First-principles data

According to B3LYP-D4/C-PCM, the first intermediate in the aqueous cleavage of the Si-Ge bond of Si(OSiH3)3-GeH3 (a cluster model of SiGe under its native oxide) by OH⁻ (3 further explicit waters, etchant at 1 mol/L, associative path; at this point: adduct) has a Si-Ge bond distance (bond to the leaving group) of 2.401 angstrom. According to B3LYP-D4/C-PCM, the second transition state in the aqueous cleavage of the Si-Ge bond of SiH2(GeH3)-GeH3 (a cluster model of SiGe) by HF with acetic acid (3 further explicit waters, etchant at 1 mol/L, its parts already together, associative path; at this point: Si-Ge breaks) has a Si-Ge bond distance (bond to the leaving group) of 3.614 angstrom and a magnitude of the imaginary wavenumber of 98 cm⁻¹.